First-principles data

Formula  Symmetry  Case  Theory  Remark  Result
otherwise unpassivated AlSb(110) surface  -  reaction CH3* + H* → CH4(g) (recombinative desorption) at two top atoms that face each other across a trough (Al-CH3 and Sb-H), slab model with a 1.61 nm² lateral cell  ωB97M-V//r2SCAN+rVV10  not checked against measurements  reaction energy ΔEr to the isolated products -0.44 eV; ΔEr to the adsorbed product state, prior to desorption -0.68 eV; desorption energy of the gaseous product 0.24 eV
amorphous In-Ga-Zn-O (In:Ga:Zn = 1:4:1)  -  O atom (neighbours Ga at 1.91 Å (which has 4 O), Ga at 1.92 Å (5 O), Ga at 2.02 Å (5 O), Zn at 2.04 Å (3 O); 2.34 Å from the defect) at an O vacancy holding two H (charge 0; as two H on metals; the missing O was bonded to 1 In, 1 Ga and 2 Zn; nearest metals Zn at 1.9 Å, Zn at 2.0 Å, In at 2.2 Å, Ga at 2.3 Å and Ga at 3.6 Å)  LAK ΔSCF on r2SCAN geometries  not checked against measurements; a learned potential made the glass; includes a lasting rearrangement of the glass  O 1s binding energy relative to the average for oxygen in the defect-free film 0.88 eV
bilayer of MoSiGeN4 (N-Si-N-Mo-N-Ge-N from the bottom) on MoSi2N4 with its upper layer shifted 5/12 of the cell's long diagonal from AbBcBbA AbBcBbA stacking  -  sites lettered from the bottom, anions in capitals, strained to a common lattice, AbBcBbA BcCaCcB is at 1/3  r2SCAN+rVV10  not checked against measurements  E − E(AbBcBbA BcCaCcB) 7.36 meV per unit cell; interlayer separation measured between the facing planes of atoms 3.038 Å; electrostatic potential of the top vacuum region relative to the bottom one -486.6 mV
H-passivated 4H-SiC(000-1), one H on each outermost C, after 8.1 H per nm² have been taken up  -  periodic surface cell, 0.98 nm² in area  r2SCAN+rVV10  a rebuilt layer, which a real surface needn't reach; on the hexagonally stacked one of this polytype's two terraces  nbb,broken per simulation cell 4
As dangling bond (backed by two Ga and one As) with added F near the interface of Al2O3 on As-terminated GaAs(001)  -  depth 1.2 Å in GaAs from interface 2, between its lower As-terminated (001) face and Al2O3  HSE06 hybrid DFT  one site in one model; a lower structure may be missing; the passivant doesn't stay bonded at the defect; the defect moves or rebonds away from this site; its depth differs with its charge; this method missed its lab check  energy of the 0/-2 transition level relative to the valence-band edge of GaAs 0.25 eV
ordered Mg0.5Zn0.5O  Pmc2_1  Nb substitutional on Mg, alloy with an ordered atomic arrangement  r2SCAN with HSE06 band edges  less sure for a partly filled d or f shell; an unsure finite-size correction; the host's gap may be too narrow  ε(3+/2+) − Ev 2.52 eV; Ec − ε(3+/2+) 1.35 eV; ε(2+/1+) − Ev 3.64 eV; Ec − ε(2+/1+) 0.23 eV
MoO2(acac)2 adsorbed on Mo(110) precovered with 9.1 CO per nm²  -  1.75 nm² cell, acac: acetylacetonate  rev-vdW-DF2  -  net Bader charge of the adsorbate -1.07 e; work function change upon adsorption, ΔΦ -1.82 eV; top harmonic vibrational frequency of the adsorbed species 3123 cm⁻¹
1L WSe2 covered by amorphous HfO2  -  interstitial H (charge +1; 1.7 Å into the amorphous HfO2 from the interface; nearest its centre are H at 0.0 Å, O at 1.0 Å and O at 2.0 Å) in a stack  PBEsol on HSE06+D3(BJ) geometries  atoms' shifts narrowly missed their lab check; one small model of the interface; includes a wider rearrangement of the stack  initial-state ΔBE(O 1s) due to the defect (single atom, higher ΔBE of 2 site types 3.6 Å from defect center) 0.30 eV; initial-state Se 3d binding energy shift due to the defect, for a single atom 3.7 Å from the defect centre 0.05 eV
Si36F8O68 model of FSG (SiOF) containing 7 atom % F  -  reaction Si-F + H2S → Si-SH + HF of one molecule with one Si-F bond, at the bond with the most stable TS found  r2SCAN on r2SCAN+rVV10 geometries  barely checked against measurements; the glass is a bond-switching model; probably about 0.2 eV too low, to judge by coupled cluster on molecules  barrier to reaction from the molecule's energetically most favourable state beside the bond 1.90 eV
a-SiOₓ (x = 1.75, Si40O70 model)  -  reaction Si-O + HBr → Si-Br + H-O of one molecule with one Si-O bond, averaged over 3 representative bonds  PBE0-D3(BJ) on r2SCAN+rVV10 geometries  barely checked against measurements; the glass is a bond-switching model; probably about 0.2 eV too low, to judge by coupled cluster on molecules; at some sites the attacked bond doesn't fully break; at some sites a higher saddle may lie on the way  ΔE‡ (relative to the separated gas molecule and glass) 1.58 eV; barrier to reaction from the molecule's energetically most favourable state beside the bond 1.42 eV
RuO4 on bare TiN(111) (Ti termination)  -  molecular adsorption, coverage 1.08 nm⁻²  rev-vdW-DF2  partly dissociated, with a bond stretched by over 18%; at best metastable, as a reacted form is lower in r2SCAN+rVV10  shortest Ru-Ti bond length between adsorbate and surface 2.66 Å
V diffusion along the Σ7 (21-30)[0001] symmetric tilt grain boundary in hcp Ru  -  -  RPBE  the same calculation in r2SCAN missed its lab check  total activation energy for diffusion along [0001] 2.10 eV; total activation energy for diffusion along [4-510] 3.28 eV
SiH2CH3(ads) on Si-terminated t-MoSi2(112) (F precoverage = 16.9 nm⁻²)  -  slab area 1.24 × 10⁻¹⁴ cm² per cell  rev-vdW-DF2  this method missed its lab check on clean surfaces; the surface itself rearranges; the layer rearranges into a higher form than its reference, and a lower one may exist; an adsorbed state may be short-lived; the layer has a lower arrangement that the search missed; may include a further rebuilding of the surface  E_form (ref. CH4(g), SiH4(g), H2(g)) 0.61 eV; adsorption energy difference from the bare surface (positive if weaker) 1.24 eV
interstitial-type Zn defect near the boundary of non-crystalline Al2O3 on non-crystalline InGa3Zn2O8  -  0.7 Å into the amorphous InGa3Zn2O8 from interface 2, bonded to 4 O at charge +2, Fermi level at the VBM of amorphous InGa3Zn2O8, against hcp Zn  HISS  one site in one model; includes a wider rearrangement of the stack; a hybrid's energy for a metal is a doubtful reference; not checked against measurements  ΔEf, charge state +2 -6.26 eV
neutral Ge–O bond hydrolysis in Ge(OH)3–OGe(OH)3 (GeO2 cluster model) in water  -  1 further explicit water, in pure water, an alternative to the lowest path found, associative path  PBE0-D3(BJ)/SMD//B3LYP-D4  this method missed its lab check  Δ‡G at 25 °C (greatest increase from the reactants or any preceding local minimum) 70.2 kJ mol⁻¹
amorphous In-Ga-Zn-O (In:Ga:Zn = 5:1:6)  -  Ga atom (bonded to 4 O; 2.71 Å from the defect) at interstitial H (charge +1; as a hydroxyl; nearest metals In at 2.5 Å, In at 2.6 Å, In at 2.7 Å, Ga at 2.7 Å and Zn at 3.0 Å)  LAK on r2SCAN geometries  such values missed their lab check; a learned potential made the glass; the sign means little, as η is near 1  C_Q(⁷¹Ga) 17.1 MHz
surface dissociation step Hf(NH3)Br3* + * → Hf(NH3)Br2* + Br* on Hf/N-terminated HfN(100)  -  -  optB88-vdW//rev-vdW-DF2  the same calculation in rev-vdW-DF2 missed its lab check  forward barrier Ea,fwd, referenced to the adsorbed reactant 0.27 eV
added iridium atom in amorphous silicon oxycarbide with 9% C and no H  -  in charge state +2, EF = (E_VBM + E_CBM)/2, averaged over the most favourable site per cell  PBEsol on r2SCAN geometries  not checked against measurements; the glass is a bond-switching model  solution energy relative to bulk Ir 5.97 eV; solution energy relative to an isolated Ir atom -2.41 eV
hexagonal BN  -  Si substitutional on B complexed with a N vacancy defect, at the measured lattice, charge +1, spin 1/2, about C2 symmetry, nucleus: Si with 2 N at 1.71 Å, part of the defect, 2.21 Å from the atom with the most spin  DD-PBE0 on HSE06 geometries  the isotropic part lacks core polarization  isotropic hyperfine constant a(²⁹Si) 137 MHz; ²⁹Si anisotropic HFCC A_aniso (A∥ = A_iso + 2A_aniso) -22.6 MHz
reaction HI* → H* + I* on Rh(111) precovered with 1.9 acac per nm²  -  1.57 nm² cell, acac: acetylacetonate  rev-vdW-DF2  not checked against measurements  reaction energy for separately adsorbed reactants and products -1.99 eV
beta-Si3N4  P6_3/m  Al substitutional on Si complexed with a N vacancy defect, nitrogen site having 3 silicon neighbours, mean distance 1.73 Å, excess of spin-up over spin-down worth 0 μB at charge +2 and 1 μB at charge +1  HISS  one charge is never the lowest (negative U); such values missed their lab check  Eem for electron capture at q = +2 (vertical, if radiative) 2.44 eV; E_abs for electron photoemission to the conduction band from q = +1 (vertical) 6.57 eV; vertical PL energy, valence band hole captured by the defect at q = +1 0.05 eV; vertical photoionization energy for hole emission from charge state +2 4.19 eV
crystalline MgO  Fm-3m  etch reaction MgO(s) + 2 CH3SH(g) → Mg(SCH3)2(g) + H2O(g)  RPBE//r2SCAN+rVV10  only r2SCAN+rVV10 has a lab check's verdict  overall reaction energy per removed atom 2.29 eV
Si(100)-(2×1), with one OH and one H on each dimer, and every OH on the same side of the row  -  reaction O-H* + O-SiH(NMe2)2* → (O)2SiH(NMe2)* + HNMe2 (later ligand exchange; following O-H* + SiH(NMe2)3 → O-SiH(NMe2)2* + HNMe2; the grafted Si is bonded to one O of the surface), 1.18 nm² cell  r2SCAN+rVV10  may be largely strain  zero-point correction to ΔE_rxn to the separated products -0.02 eV
amorphous In-Ga-O with In:Ga = 1:5  -  O atom (neighbours Ga at 1.88 Å (which has 4 O), Ga at 1.98 Å (6 O), Ga at 2.00 Å (5 O), Ga at 2.30 Å (5 O)), defect-free, melt-quenched sample 1, broadened by 1 eV, energy scale aligned to the experimental peak of ZnO  r2SCAN with a full core hole  not checked against measurements; a learned potential made the glass  oxygen K-edge photoabsorption cross section at peak 1 of 3 1.57 Mb; absolute height of the 2nd of 3 peaks in the oxygen K-edge absorption spectrum 0.94 Mb; O K-edge XANES peak cross-section (peak 3 of 3) 0.66 Mb
reaction Zr(CH3O)(MeCp)(CH3)* → Zr(CH3O)(CH3)* + (MeCp)* on Si-terminated ZrSi2(021) (axes c < a < b)  -  -  harmonic transition-state theory on rev-vdW-DF2  this method missed its lab check on barriers  log10(kf/s⁻¹) at 200 °C -5.6; log10(kf/s⁻¹) at 300 °C -1.8; log10(kf/s⁻¹) at 400 °C 0.9; log₁₀(k_−1/s⁻¹), reverse step, per site with θ = 1 for each reacting adsorbate, T = 300 °C 3.2
amorphous In-Zn-O with In:Zn = 2:1  -  In atom (bonded to 6 O at 2.10 to 2.30 Å) (the lower in coupling of 2 such), defect-free, melt-quenched sample 3  LAK on r2SCAN geometries  such values missed their lab check, which had only other elements; a learned potential made the glass  ¹¹⁵In NMR quadrupolar coupling parameter C_Q 135 MHz
SiH2Cl adsorbed on Co/Si-terminated CoSi(100) precovered with 2.6 acac per nm²  -  1.56 nm² cell, acac: acetylacetonate  rev-vdW-DF2  -  net Bader charge of the adsorbate 0.02 e; work function change upon adsorption, ΔΦ 0.14 eV; top harmonic vibrational frequency of the adsorbed species 2147 cm⁻¹
a-HfOF2  -  reaction Hf(NMe2)2* + 2 F* → Hf vacancy + HfF2(NMe2)2(g) at a top Hf atom (originally bonded to 6 F), periodic surface cell, 1.39 nm² in area  RPBE//r2SCAN+rVV10  not checked against measurements; one site of one small amorphous model  desorption energy (E_des) of the etch product -0.29 eV
amorphous SiO2 with an amorphous HfO2 overlayer  -  Si atom (bonded to 4 O at 1.61 to 1.67 Å; 2.6 Å from the defect's centre; 0.2 Å into the amorphous HfO2 from the interface) at interstitial H (charge +1; 0.9 Å into the amorphous SiO2 from the interface) in a stack  HSE06 ΔSCF  atoms' shifts narrowly missed their lab check; one small model of the interface; the frozen core made Si's shifts 12% too large in test molecules; includes this model's interface dipole  ΔEB(Si 2p) referenced to the average line position inside the a-SiO2 layer without the defect 0.14 eV
the reaction CH3C(CH)CH3* → CH3C(C)CH3* + H* on Si-terminated Mo5Si3(110)  -  -  optB88-vdW//rev-vdW-DF2  not checked against measurements  reaction energy for separately adsorbed reactants and products -0.29 eV
buckled-dimer Si0.5Ge0.5(100)p(2×2) surface without adsorbates  -  C atom (bonded to O, and to Si of the surface) of intact adsorbed CO, adsorbate coverage of 0.82 per nm²  r2SCAN on r2SCAN+rVV10 geometries  one random arrangement of the alloy  ground-state Bader charge of C 0.64 e
amorphous In-Ga-Zn-O (In:Ga:Zn = 1:3:6)  -  O atom (bonded to 1 Ga and 3 Zn at 1.92 to 2.08 Å), defect-free, melt-quenched sample 5  LAK on r2SCAN geometries  such values missed their lab check; a learned potential made the glass  ¹⁷O quadrupolar coupling constant C_Q 2.41 MHz